DFT results

According to DFT (r2SCAN), SrAlSi2 [Pnma] has an average volume of strontium atoms by Bader partitioning of 19.5 Å³, an average volume of aluminum atoms by Bader partitioning of 8.9 Å³ and an average volume of silicon atoms by Bader partitioning of 29.6 Å³.

According to r²SCAN+rVV10, Mg2TeI2 [R-3m] has an average volume of magnesium atoms by Bader partitioning of 6.6 Å³, an average volume of tellurium atoms by Bader partitioning of 44.9 Å³ and an average volume of iodine atoms by Bader partitioning of 48.3 Å³.

According to r²SCAN+rVV10, GaSnI2Cl [Cmcm] has an average volume of gallium atoms by Bader partitioning of 24.7 Å³, an average volume of tin atoms by Bader partitioning of 24.3 Å³, an average volume of iodine atoms by Bader partitioning of 44.4 Å³ and an average volume of chlorine atoms by Bader partitioning of 32.1 Å³.

At the DFT (r2SCAN) level, BiRuTe [P2_1/c] shows an average volume of bismuth atoms by Bader partitioning of 25.9 Å³, an average volume of ruthenium atoms by Bader partitioning of 18.5 Å³ and an average volume of tellurium atoms by Bader partitioning of 26.4 Å³.

At the r²SCAN+U level, NaFe3O5 [Pnnm] shows an average volume of sodium atoms by Bader partitioning of 7.9 Å³, an average volume of iron atoms by Bader partitioning of 8.1 Å³ and an average volume of oxygen atoms by Bader partitioning of 13.0 Å³.

According to DFT (r2SCAN), Y2ZrNbN4 [P2/m] has an average volume of yttrium atoms by Bader partitioning of 12.6 Å³, an average volume of zirconium atoms by Bader partitioning of 11.3 Å³, an average volume of niobium atoms by Bader partitioning of 12.1 Å³ and an average volume of nitrogen atoms by Bader partitioning of 13.3 Å³.

At the DFT (r2SCAN) level, Ra4SrH10 [R-3m] shows an average volume of radium atoms by Bader partitioning of 33.8 Å³, an average volume of strontium atoms by Bader partitioning of 21.6 Å³ and an average volume of hydrogen atoms by Bader partitioning of 16.7 Å³.

At the DFT (r2SCAN) level, K2PaNbO6 [P4mm] shows an average volume of potassium atoms by Bader partitioning of 17.5 Å³, an average volume of protactinium atoms by Bader partitioning of 15.5 Å³, an average volume of niobium atoms by Bader partitioning of 9.5 Å³ and an average volume of oxygen atoms by Bader partitioning of 14.8 Å³.

At the DFT (r2SCAN) level, La2Pd3Al5 [Ibam] shows an average volume of lanthanum atoms by Bader partitioning of 22.4 Å³, an average volume of palladium atoms by Bader partitioning of 28.7 Å³ and an average volume of aluminum atoms by Bader partitioning of 13.5 Å³.

According to DFT (r2SCAN), Mn5Al2B2 [Cmce] has an average volume of manganese atoms by Bader partitioning of 12.1 Å³, an average volume of aluminum atoms by Bader partitioning of 12.4 Å³ and an average volume of boron atoms by Bader partitioning of 8.6 Å³.

According to DFT (r2SCAN), Fe3ZnB2 [C2/m] has an average volume of iron atoms by Bader partitioning of 9.9 Å³, an average volume of zinc atoms by Bader partitioning of 12.8 Å³ and an average volume of boron atoms by Bader partitioning of 7.6 Å³.

At the r²SCAN+rVV10 level, C16H18NPS2 [P-1] shows an average volume of carbon atoms by Bader partitioning of 11.1 Å³, an average volume of hydrogen atoms by Bader partitioning of 6.5 Å³, an average volume of phosphorus atoms by Bader partitioning of 7.3 Å³, an average volume of nitrogen atoms by Bader partitioning of 13.2 Å³ and an average volume of sulfur atoms by Bader partitioning of 33.5 Å³.

According to DFT (r2SCAN), Hf4NiGe4 [C2/m] has an average volume of hafnium atoms by Bader partitioning of 15.1 Å³, an average volume of nickel atoms by Bader partitioning of 14.4 Å³ and an average volume of germanium atoms by Bader partitioning of 19.9 Å³.

At the DFT (r2SCAN) level, CaPtZn [P-62m] shows an average volume of calcium atoms by Bader partitioning of 13.0 Å³, an average volume of platinum atoms by Bader partitioning of 29.2 Å³ and an average volume of zinc atoms by Bader partitioning of 16.5 Å³.

At the DFT (r2SCAN) level, NbCoRu [C2/m] shows an average volume of niobium atoms by Bader partitioning of 12.9 Å³, an average volume of cobalt atoms by Bader partitioning of 12.5 Å³ and an average volume of ruthenium atoms by Bader partitioning of 16.7 Å³.

At the r²SCAN+U level, Na3MnCl6 [P21/c] shows an average volume of sodium atoms by Bader partitioning of 9.6 Å³, an average volume of manganese atoms by Bader partitioning of 9.6 Å³ and an average volume of chlorine atoms by Bader partitioning of 31.6 Å³.

At the DFT (r2SCAN) level, ZrNbNiSi2 [C2/m] shows an average volume of zirconium atoms by Bader partitioning of 14.4 Å³, an average volume of niobium atoms by Bader partitioning of 14.9 Å³, an average volume of nickel atoms by Bader partitioning of 13.4 Å³ and an average volume of silicon atoms by Bader partitioning of 16.3 Å³.

At the DFT (r2SCAN) level, FeRhPt2 [P4/mmm] shows an average volume of iron atoms by Bader partitioning of 9.6 Å³, an average volume of rhodium atoms by Bader partitioning of 14.3 Å³ and an average volume of platinum atoms by Bader partitioning of 16.6 Å³.

According to DFT (r2SCAN), La4InGe3 [Pmm2] has an average volume of lanthanum atoms by Bader partitioning of 26.5 Å³, an average volume of indium atoms by Bader partitioning of 31.9 Å³ and an average volume of germanium atoms by Bader partitioning of 30.1 Å³.

At the DFT (r2SCAN) level, Sc5MgNi6 [Immm] shows an average volume of scandium atoms by Bader partitioning of 10.7 Å³, an average volume of magnesium atoms by Bader partitioning of 5.9 Å³ and an average volume of nickel atoms by Bader partitioning of 20.7 Å³.

At the DFT (r2SCAN) level, Sr2CaPt9 [R-3m] shows an average volume of strontium atoms by Bader partitioning of 16.4 Å³, an average volume of calcium atoms by Bader partitioning of 13.5 Å³ and an average volume of platinum atoms by Bader partitioning of 20.2 Å³.

According to r²SCAN+rVV10, C6H8I4N4Pb [C2/c] has an average volume of lead atoms by Bader partitioning of 26.9 Å³, an average volume of carbon atoms by Bader partitioning of 9.9 Å³, an average volume of nitrogen atoms by Bader partitioning of 14.4 Å³, an average volume of hydrogen atoms by Bader partitioning of 4.3 Å³ and an average volume of iodine atoms by Bader partitioning of 52.5 Å³.

According to r²SCAN+rVV10, Ba2Pd3AuBi4 [P-4m2] has an average volume of barium atoms by Bader partitioning of 27.3 Å³, an average volume of palladium atoms by Bader partitioning of 23.6 Å³, an average volume of gold atoms by Bader partitioning of 26.1 Å³ and an average volume of bismuth atoms by Bader partitioning of 28.5 Å³.

According to DFT (r2SCAN), SrAg4As2 [P42/mnm] has an average volume of strontium atoms by Bader partitioning of 19.1 Å³, an average volume of silver atoms by Bader partitioning of 19.2 Å³ and an average volume of arsenic atoms by Bader partitioning of 24.3 Å³.

According to DFT (r2SCAN), Cs3Sr2CaF9 [P-3m1] has an average volume of cesium atoms by Bader partitioning of 35.5 Å³, an average volume of strontium atoms by Bader partitioning of 16.4 Å³, an average volume of calcium atoms by Bader partitioning of 11.5 Å³ and an average volume of fluorine atoms by Bader partitioning of 17.4 Å³.

According to DFT (r2SCAN), La2Zn3 [Cmcm] has an average volume of lanthanum atoms by Bader partitioning of 25.9 Å³ and an average volume of zinc atoms by Bader partitioning of 23.3 Å³.

At the DFT (r2SCAN) level, Cu3Te2 [P4mm] shows an average volume of copper atoms by Bader partitioning of 13.1 Å³ and an average volume of tellurium atoms by Bader partitioning of 29.3 Å³.

According to DFT (r2SCAN), BaFe8As4 [I4/m] has an average volume of barium atoms by Bader partitioning of 25.5 Å³, an average volume of iron atoms by Bader partitioning of 12.4 Å³ and an average volume of arsenic atoms by Bader partitioning of 22.0 Å³.

According to r²SCAN+U, VP3O9 [P2_12_12_1] has an average volume of vanadium atoms by Bader partitioning of 8.0 Å³, an average volume of phosphorus atoms by Bader partitioning of 2.8 Å³ and an average volume of oxygen atoms by Bader partitioning of 15.8 Å³.

At the DFT (r2SCAN) level, Fr3PbHg2F9 [P-3m1] shows an average volume of francium atoms by Bader partitioning of 37.7 Å³, an average volume of lead atoms by Bader partitioning of 20.3 Å³, an average volume of mercury atoms by Bader partitioning of 17.9 Å³ and an average volume of fluorine atoms by Bader partitioning of 15.6 Å³.

According to r²SCAN+rVV10, Rb3Bi2Cl6F3 [P-3m1] has an average volume of rubidium atoms by Bader partitioning of 29.2 Å³, an average volume of bismuth atoms by Bader partitioning of 19.5 Å³, an average volume of chlorine atoms by Bader partitioning of 32.2 Å³ and an average volume of fluorine atoms by Bader partitioning of 19.2 Å³.

According to DFT (r2SCAN), TiNiRhAl [F-43m] has an average volume of titanium atoms by Bader partitioning of 9.2 Å³, an average volume of nickel atoms by Bader partitioning of 15.2 Å³, an average volume of rhodium atoms by Bader partitioning of 22.4 Å³ and an average volume of aluminum atoms by Bader partitioning of 6.7 Å³.